We ran rev-vdW-DF2 on the CHCCHC adsorbate on Ir(100) and found that its shortest bond from adsorbate C to surface Ir is 1.97 Å, its longest C-C bond length within the adsorbate is 1.47 Å and its C-H bond length within the adsorbate is 1.10 Å.